Calculated properties

Within r2SCAN+rVV10, OH adsorbed on amorphous Al2O3 with 7.2 OH per nm² (coverage 0.90 per nm², intact) (remark: one small patch, and a learned potential made the glass; the surface is metastable, as it has a lower form; at best metastable, as a reacted form is lower in r2SCAN+rVV10) is found to have a deformation energy of the surface of 0.45 eV, an adsorbate strain energy (distortion/interaction analysis) of 0.00 eV, an E$_{int}$ between the deformed adsorbate and surface of -1.55 eV, a nonlocal correlation contribution to the adsorption energy (dispersion) of -0.09 eV, a ΔZPE_ads of 0.12 eV and a largest harmonic wavenumber of the adsorbed species of 3769 cm-1.
Within rev-vdW-DF2, an adlayer of C2H4 on Ir(111) (1.03 nm² cell) (remark: a forced packing, past saturation) is found to have an electron work function at a surface coverage of 7.8 nm⁻² of 4.45 eV and an adsorbate Bader charge, averaged over the adlayer, at 7.8 adsorbates/nm² of -0.20 e.